Calculated properties

With r²SCAN, we obtain for CuFeSe4 (space group #10) a plasma energy of 3.60 eV, a Fermi velocity vF (rms) of 5.41 ×10⁵ m/s, a figure of merit ρ0λ of 21.7 ×10⁻¹⁶ Ω m², a minimum unscreened plasma frequency of 3.18 eV, a maximum Drude plasma frequency of 3.93 eV and a best-axis ρλ of 18.5 ×10⁻¹⁶ Ω m². With r2SCAN+U, we obtain for BaFePuO6 (space group #163) a formation energy relative to the convex hull of 109 meV per atom and a density of 6.16 g/cm^3.